Task: estimate the PET-OMat-S+D3(BJ) (machine-learned potential) result for tetragonal Ti2PbBaO6 [I4mm] (-0.8% (001) biaxial strain).
Answer: elastic strain energy 0.975 meV/atom and average in-plane stress (tensile positive) -1.419 GPa

Q: What does AM05 give for rorisite (CaFCl) [P4/nmm] (under biaxial strain of +3.6% in the (100) plane, other dimensions fixed)?
A: The elastic strain energy is 15.24 meV/atom and the average in-plane stress (tensile positive) is 3.513 GPa.

Q: What does PET-OMAD-S+D3(BJ) (machine-learned potential) give for rhombohedral AlAgSSe [R3m] (-1.5% (0001) biaxial strain)?
A: The elastic strain energy is 2.218 meV/atom and the average in-plane stress (tensile positive) is -1.082 GPa.

Q: What does GGA-PBEsol give for rhombohedral ordered Cd0.8Hg0.2Te [R3m] (-0.8% (0001) biaxial strain)?
A: The elastic strain energy is 1.152 meV/atom and the average in-plane stress (tensile positive) is -0.594 GPa.